Computed values

Calculations on a C vacancy with added 2 H near the interface of nitrided SiO2 on the polar faces of 4H-SiC (3.8 Å into 4H-SiC from interface 1, Si face (0001) of 4H-SiC against nitrided SiO₂) with HSE06 (remark: one site in one model) yield a net magnetic moment (spin only) in charge state -2 of 0.00 Bohr magnetons. Calculations on wurtzite AlN with 12.5% Ca and 12.5% Sn on the cation sublattice (zero stress, one Al₃₆Ca₆Sn₆N₄₈ SQS supercell, coherent switching path through the planar layered-hexagonal structure) with r2SCAN+rVV10 yield a mean displacement of the anion sublattice relative to the cation sublattice of 1.192 angstrom and an effective anion charge averaged over the switching path of -3.00 e. With r2SCAN+rVV10, we obtain for SiF₄ on C-type (bixbyite) In₂O₃(111) after fluorination to 3.4 bridging F per square nanometre (molecular adsorption, coverage 0.56 nm⁻²) (remark: a bond of the surface opens) a shortest F(adsorbate)-In(surface) bond length of 2.18 angstrom, a shortest Si(adsorbate)-O(surface) bond length of 1.88 angstrom, a shortest Si(adsorbate)-F(surface) bond length of 1.74 angstrom and a largest Si-F bond length change, adsorbed minus free molecule of 0.158 angstrom. Calculations on a Hf atom (bonded to 5 O at 1.96 to 2.15 Å; 3.7 Å from the defect's centre; 2.3 Å into the amorphous HfO2 from the interface) at a Si vacancy (charge 0; 0.4 Å into the Si from the interface) in a stack of HfO₂/Si(001) stack with PBEsol ΔSCF on HSE06 geometries (remark: atoms' shifts narrowly missed their lab check; one small model of the interface; the frozen core made Hf's shifts 21% too large in test molecules) yield a Hf 4f chemical shift from the average binding energy in the bulk-like region of the amorphous HfO₂ in the absence of the defect of 0.08 eV, a Hf 4f ΔBE (initial-state part, ref. mean BE inside a-HfO₂ without the defect) of 0.29 eV and a core-hole relaxation contribution to the Hf 4f chemical shift vs. the defect-free a-HfO₂ interior average of -0.21 eV. With HSE06, we obtain for the Bi_Si-Sb_Si complex in elemental silicon-I (net magnetization 1 μB (q = +1), 0 μB (q = 0)) (remark: it has rearranged away from the named sites; the pair isn't bound at some charges) a (0/+) level relative to the valence band maximum of 0.86 eV and a (0/+) level's depth below the conduction band minimum of 0.28 eV. With r2SCAN+rVV10, we obtain for the band of the symmetric N-C stretch of CH2 bonded to C and N (mixed with the rock of CH3 bonded to C; C-C stretch of CH3 bonded to C; one mode per cell) at the reacting site after the step O-H* + Hf(NEt2)4 → O-Hf(NEt2)3* + HNEt2 on α-cristobalite SiO2(101) with 4.9 single silanols per nm² (1.6 nm² cell) (remark: not checked against measurements; the product may have lower forms) an IR band intensity per simulation cell (electric field along the surface normal) of 3.2 km/mol. Calculations on the decomposition of CH₂CHCH₂* to CH₂CHCH* + H* on the Al/Ir termination of IrAl(110) in the presence of preadsorbed aluminum (3.9 atoms/nm²) (slab area 1.02 × 10⁻¹⁴ cm² per cell) with rev-vdW-DF2 (remark: the barrier may be too high, as the path starts above the reactants' lowest state) yield a carbon-hydrogen distance in the activated complex (bond being broken) of 1.34 angstrom, a magnitude of the imaginary vibrational wavenumber at the saddle point, slab kept rigid of 867 1/cm, a net charge on the adsorbate at the saddle point (Bader partitioning) of -1.19 e and an E_ZPE(TS) − E_ZPE(IS) of -0.16 eV. Calculations on an O atom (bonded to 1 In and 2 Ga; 2.92 Å from the defect) at an O vacancy with one H 4.1 Å away (charge +1; as H on metal; the missing O was bonded to 3 Ga; the metals nearest to the vacant site are Ga at 2.2 Å, Ga at 2.6 Å, Ga at 2.9 Å, Ga at 3.1 Å and Ga at 3.1 Å) in amorphous In-Ga oxide (In:Ga = 1:5) with r2SCAN (remark: not checked against measurements; a learned potential made the glass; without the cell's charged background, about 0.2 eV higher per unit of positive charge; with the core hole its sign may differ) yield an initial-state contribution to the O 1s binding energy shift from the average over O atoms in the defect-free film of 0.33 eV and a change in the atom's initial-state O 1s binding energy on introducing the defect of 0.14 eV.